Calculations on InHgCsBr4 (C2/m, #12) with r2SCAN+rVV10 yield a mean Bader charge (Cs) of 0.86 e, a mean Bader charge (Hg) of 0.01 e, a mean Bader charge (In) of 1.43 e and a mean Bader charge (Br) of -0.57 e.
Calculations on Ni2ZrCa (P4/mmm, #123) with r2SCAN yield a mean Bader charge (Ca) of 1.27 e, a mean Bader charge (Zr) of 1.41 e and a mean Bader charge (Ni) of -1.34 e.
With r2SCAN, we obtain for GaIn2Ir (I41/amd, #141) a mean Bader charge (Ir) of -1.46 e, a mean Bader charge (In) of 0.55 e and a mean Bader charge (Ga) of 0.36 e.
With r2SCAN, we obtain for SrAu2S4O16 (Fddd, #70) a mean Bader charge (Sr) of 1.78 e, a mean Bader charge (Au) of 1.32 e, a mean Bader charge (S) of 4.05 e and a mean Bader charge (O) of -1.29 e.
With r2SCAN, we obtain for Mg2OsH4 (Cmcm) a mean Bader charge (Mg) of 1.65 e, a mean Bader charge (Os) of -1.18 e and a mean Bader charge (H) of -0.53 e.
Calculations on Al5Rh (Pmma, #51) with r2SCAN yield a mean Bader charge (Rh) of -4.62 e and a mean Bader charge (Al) of 0.92 e.
With r2SCAN+U, we obtain for Np2K5F12 (P-1, #2) a mean Bader charge (K) of 0.90 e, a mean Bader charge (Np) of 2.60 e and a mean Bader charge (F) of -0.81 e.
With r2SCAN+U, we obtain for CoNb2P6O21 (P21/c, #14) a mean Bader charge (Co) of 1.56 e, a mean Bader charge (Nb) of 3.04 e, a mean Bader charge (P) of 3.91 e and a mean Bader charge (O) of -1.48 e.
With r2SCAN, we obtain for Ga2Co5Y2 (R-3m, #166) a mean Bader charge (Y) of 1.58 e, a mean Bader charge (Co) of -0.56 e and a mean Bader charge (Ga) of -0.20 e.
Calculations on Sc2CeNa2Se6 (C2/m, #12) with r2SCAN+rVV10 yield a mean Bader charge (Na) of 0.86 e, a mean Bader charge (Ce) of 1.84 e, a mean Bader charge (Sc) of 1.81 e and a mean Bader charge (Se) of -1.20 e.
With r2SCAN, we obtain for ReMgPb2O6 (Fm-3m, #225) a mean Bader charge (Pb) of 1.45 e, a mean Bader charge (Mg) of 1.77 e, a mean Bader charge (Re) of 2.83 e and a mean Bader charge (O) of -1.25 e.
With r2SCAN, we obtain for PtRhRuNi (I-4m2, #119) a mean Bader charge (Ni) of 0.25 e, a mean Bader charge (Ru) of 0.26 e, a mean Bader charge (Rh) of -0.04 e and a mean Bader charge (Pt) of -0.47 e.